First-principles data

Task: estimate the HSE06 hybrid DFT result for the (112̄0) PtLaAs surface (P6̄m2) (10.8-Å-thick slab).
Answer: workfunction 3.69 eV

Task: estimate the AM05 result for Y₂CaO₄ (Fd3̄m).
Answer: average volume per atom 15.6 Å³ per atom

Task: estimate the rev-vdW-DF2 result for PtSn₂S₆ (C2/m).
Answer: average volume per atom 21.5 Å³ per atom

Task: estimate the BLYP result for the (100) Pd₃Fe surface (I4/mmm) (5.8-Å-thick slab).
Answer: workfunction 4.31 eV